At the r²SCAN level, a neutral Si-on-Sn antisite in SnSi2Ge3 (Imm2) (30-atom cell, from the pure elements) (remark: doubtful: it includes the strain energy of another functional's geometry) shows a formation enthalpy of -0.1 eV.
At the PW91 level, a neutral In-on-Zn antisite in Ge1 In2 O6 Zn1 (R-3) (supercell size: 40 atoms, reference: pure elements) (remark: doubtful: it includes the strain energy of another functional's geometry) shows a formation enthalpy of 1.0 eV.
According to PBE+D3(BJ), a neutral S-on-Sn antisite (site 2 of 2) in Mo1 Re1 S8 Sn2 (P3m1) (supercell size: 36 atoms, reference: pure elements) has a formation enthalpy of 1.5 eV.
At the DFT-LDA level, a neutral Zr-on-Ti antisite in Ti2ZrS6 (P-3m1) (36-atom cell, from the pure elements) (remark: doubtful: it includes the strain energy of another functional's geometry) shows a formation enthalpy of -0.9 eV.